Simulation summary

| Formula | Symmetry | System | Functional | Remark | Result |
|---|---|---|---|---|---|
| Cs$_4$RhO$_4$ | C2/m, #12 | - | r2SCAN meta-GGA | - | volume 24.6 Å3/atom |
| Ca$_2$IrPt$_3$Al$_4$ | C222, #21 | point defect Si$_{\mathrm{Al}}$ (site 1 of 3), sublattice concentration 1/12 | HSE06 hybrid DFT | - | N(E) within ~0.4 eV of E$_F$ 0.324 states/eV per atom |
| (010)-oriented Ba$_2$ZnSn surface | P2$_1$/m, #11 | 12.0 Å thick film | HSE06 hybrid DFT | - | computed minimum direct band gap 0.273 eV |
| MgZnSn3O8 | Cm | neutral Sn interstitial, 26-atom cell, from the pure elements | r2SCAN+rVV10 | doubtful: it includes the strain energy of another functional's geometry | E$_f$ 3.75 eV |
| Sc4PSeS2 | Imma | - | DFT (PBEsol) | - | volume 18.1 Å3/atom |
| Sn2Te5 | C2/m | - | BEEF-vdW | doubtful: it includes the strain energy of another functional's geometry | E$_f$ -0.10 eV/atom |
| ordered ZnS$_{0.75}$Te$_{0.25}$ | Cm, #8 | point defect As$_{\mathrm{S}}$ (site 5 of 6), sublattice concentration 1/12 | r2SCAN meta-GGA | - | lattice parameter a 26.15 Å; lattice constant b 3.950 Å; unit cell dimension c 6.775 Å; average bond length at the dopant site (4 nearest neighbors) 2.397 Å; change in cell volume per atom 0.611 % |
| RuNiAl$_{12}$ | Amm2, #38 | - | OFR2 | - | N(E) within ~0.4 eV of E$_F$ 0.395 states/eV per atom |